Compound & Case & Method & Remark & Result \\
\hline
Ru(0001) with a quarter monolayer of atomic oxygen adsorbed at hcp hollows in a (2×2) arrangement & surface Ru atom (bonded to 9 Ru, and to N of the adsorbate; 1.1 Å below the adsorbate-free surface's top heavy atom) beside intact adsorbed SiH3(NMe2), adsorbed at a surface density of 0.99 × 10¹⁴ per cm² & RPBE ΔSCF on r²SCAN+rVV10 geometries & its lab check passed, but had no case like this; at best metastable, as a reacted form is lower & Ru 3d5/2 core-level binding energy relative to EF (calibrated against one experimental peak) 279.64 eV; Ru 3d5/2 relative binding energy (substrate line set to zero) -0.35 eV \\
clean RuAl(110) slab & Ru atom (in O3Ru; bonded to 3 O, and to 2 Ru of the surface) of reacted RuO4 (split into O2Ru (on Al and Ru) and 2 × O (on Al and Ru)), adsorbed at a surface density of 1.00 × 10¹⁴ per cm² & RPBE ΔSCF on r²SCAN+rVV10 geometries & its lab check passed, but had no case like this; its calibration, in a metal, may not carry over; other products may be lower; less sure for a transition metal in a compound & Ru 3d5/2 core-level binding energy relative to EF (calibrated against one experimental peak) 280.80 eV \\